{"compound": "La3Mg2N4", "space_group": "R-3m", "method": "r2SCAN", "net magnetization [Bohr magnetons per atom]": 0.00}
{"compound": "InGa2P3", "space_group": "Cmc21", "method": "r2SCAN+rVV10", "net magnetization [Bohr magnetons per atom]": 0.00}
{"compound": "La2VO5", "space_group": "Pnma, No. 62", "method": "r2SCAN+U", "remark": "the magnetic order is undecided", "net magnetization [Bohr magnetons per atom]": 0.00}
{"compound": "LiMgH3", "space_group": "Pnma", "method": "HSE06", "net magnetization [Bohr magnetons per atom]": 0.00}
{"compound": "Li3Ta3OS2F12", "space_group": "Cmcm, No. 63", "method": "r2SCANh", "net magnetization [Bohr magnetons per atom]": 0.00}
{"compound": "MgAl3Si6", "space_group": "Pmma, No. 51", "method": "r2SCAN", "net magnetization [Bohr magnetons per atom]": 0.00}
{"compound": "Cu3Cd2Zn", "space_group": "P63/mmc, No. 194", "method": "r2SCAN", "net magnetization [Bohr magnetons per atom]": 0.00}
{"compound": "Al2SnTe", "space_group": "I-42d", "method": "HSE06", "net magnetization [Bohr magnetons per atom]": 0.00}
{"compound": "V3Cr3GeSi", "space_group": "Ia-3, No. 206", "method": "PBEsol", "net magnetization [Bohr magnetons per atom]": 0.00}
{"compound": "Ge6W8Mo3As6Te5Se2S15", "space_group": "P3, No. 143", "method": "r2SCAN+rVV10", "net magnetization [Bohr magnetons per atom]": 0.00}
{"compound": "AlVO4", "space_group": "I41md", "method": "r2SCAN", "net magnetization [Bohr magnetons per atom]": 0.00}
{"compound": "La3Sn", "space_group": "Pm-3m, No. 221", "method": "r2SCAN+rVV10", "remark": "the magnetic order is undecided", "net magnetization [Bohr magnetons per atom]": 0.15}
{"compound": "TlFeO3", "space_group": "Pnma, No. 62", "method": "r2SCAN+U", "net magnetization [Bohr magnetons per atom]": 0.00}
{"compound": "cuprous telluride", "space_group": "P-3m1, No. 164", "method": "r2SCAN+D4", "net magnetization [Bohr magnetons per atom]": 0.00}
{"compound": "FeCoPd2", "space_group": "P4/mmm, No. 123", "method": "r2SCAN", "net magnetization [Bohr magnetons per atom]": 1.47}
{"compound": "Ca2Sn2Te3Se", "space_group": "P21/m, No. 11", "method": "r2SCAN+rVV10", "net magnetization [Bohr magnetons per atom]": 0.00}